## Nb_4 cluster on α-cristobalite SiO2(101) with 4.9 single silanols per nm², no reaction with the surface
r2SCAN+rVV10 results
remark: this method missed its lab check; may include a change of the surface itself; rests on an intact structure that is metastable against reacting with the surface; a lower structure may have been missed; the program warned about an electronic state; the heaped form may be barely stable, or a saddle
energy of the heaped or upright form less the flat-lying form: 0.54 eV

## Ni cluster with 6 atoms on Pt(111), no reaction with the surface
r2SCAN+rVV10 results
remark: this method missed its lab check
energy of the heaped or upright form less the flat-lying form: 1.12 eV

## Nb cluster with 4 atoms on Rh(111), no reaction with the surface
RPBE results
remark: the same calculation in r2SCAN+rVV10 missed its lab check
energy of the heaped or upright form less the flat-lying form: 1.14 eV

## Mn ad-cluster of 3 atoms on a freestanding MoS2 sheet one layer thick, lacking one in 16 of its top S atoms, no reaction with the surface
PBEsol results
remark: the same calculation in r2SCAN+rVV10 missed its lab check; rests on an intact structure that is metastable against reacting with the surface; the flat form isn't level
energy of the heaped or upright form less the flat-lying form: 0.58 eV